First-principles data

Within HSE06, Pd_{Zn} in inverse spinel dizinc stannate (space group P4_122, no. 91) (4a site, CN = 6 (O), d_avg = 2.13 Å) is found to have a most positive thermodynamically stable charge state of 2 e and a minimum stable charge state of 0.00 e.

Within HSE06, Pd_{Ti} in tetragonal perovskite lead(II) titanate (remark: a further charge may be stable) is found to have a most positive thermodynamically stable charge state of 0.00 e and a minimum stable charge state of -4 e.

Within HSE06, Mn on Ta's site in ferroelectric LiTaO3 (space group R3c) (remark: a further charge may be stable; this method missed its lab check) is found to have a most positive thermodynamically stable charge state of 2 e.

Within r2SCAN with HSE06 band edges, F_{i} in luzonite-type Ga0.75Al0.25As (chemically ordered alloy) (remark: a lower state may be missing) is found to have a most positive thermodynamically stable charge state of 1 e and a minimum stable charge state of -1 e.

Within DD-RSH-CAM, C_{Al} in cubic ordered AlSb0.125As0.875 (space group F-43m, no. 216) (ordered alloy, 16e Wyckoff site, mixed As3Sb1 coordination shell, average bond length 2.49 Å) (remark: this method missed its lab check) is found to have a most positive thermodynamically stable charge state of 1 e and a minimum stable charge state of -1 e.

Within DD-RSH-CAM, Ni_{Al} in cubic ordered Ga0.75Al0.25P (space group P-43m, no. 215) (chemically ordered alloy) (remark: this method missed its lab check) is found to have a most positive thermodynamically stable charge state of 0.00 e and a minimum stable charge state of -1 e.

Within HSE06, W_{i} in cubic ordered In0.25Al0.75As (space group P-43m, no. 215) (chemically ordered alloy) (remark: a lower state may be missing; a charge may not be stable; this method missed its lab check) is found to have a most positive thermodynamically stable charge state of 3 e.

Ru_{i} in tetragonal ordered Ga0.5Al0.5Sb (space group P-4m2, no. 115) (chemically ordered alloy) was studied in r2SCAN+rVV10 with HSE06 band edges (remark: a lower state may be missing; a charge may not be stable), where its most positive thermodynamically stable charge state equals 2 e.

W_{Ge} in triclinic ordered GeSe0.75S0.25 (space group P-1, no. 2) (ordered alloy, host site 2i (neighbors: 1 × S, 2 × Se, ⟨d⟩ = 2.53 Å)) was studied in r2SCAN+rVV10 with HSE06 band edges, where its most positive thermodynamically stable charge state equals 1 e and its minimum stable charge state equals -2 e.

Cr_{Mg} in orthorhombic ordered Mg0.5Zn0.5O (space group Pmc2_1, no. 26) (chemically ordered alloy) was studied in DD-RSH-CAM (remark: a further charge may be stable; this method missed its lab check), where its most positive thermodynamically stable charge state equals 2 e and its minimum stable charge state equals 0.00 e.

S_{O} in sapphire (aluminum(III) oxide) was studied in DD-RSH-CAM (remark: the carriers may be the host's own; a charge may not be stable; a further charge may be stable), where its most positive thermodynamically stable charge state equals 6 e.

K_{Cd} in zinc-blende cadmium(II) telluride was studied in r2SCAN+rVV10 with HSE06 band edges (remark: a further charge may be stable; this method missed its lab check), where its most positive thermodynamically stable charge state equals 0.00 e and its minimum stable charge state equals -1 e.

C_{Al} in cubic ordered AlSb0.75As0.25 (space group P-43m, no. 215) (chemically ordered alloy) was studied in DD-RSH-CAM (remark: this method missed its lab check), where its most positive thermodynamically stable charge state equals 1 e and its minimum stable charge state equals -1 e.

Within HSE06, Gd on Ga's site in α-Ga2O3 (space group R-3c) (remark: a further charge may be stable) is found to have a most positive thermodynamically stable charge state of 1 e.

Cu_{La} in hexagonal lanthanum sesquioxide (space group P-3m1, no. 164) was studied in DD-RSH-CAM (remark: the carriers may be the host's own; a charge may not be stable; a further charge may be stable; this method missed its lab check), where its most positive thermodynamically stable charge state equals 4 e.

Interstitial Ru in zinc-blende GaSb (space group F-43m) was studied in r2SCAN+rVV10 with HSE06 band edges (remark: a lower state may be missing; a charge may not be stable; the guest may have taken a host atom's site), where its most positive thermodynamically stable charge state equals 2 e.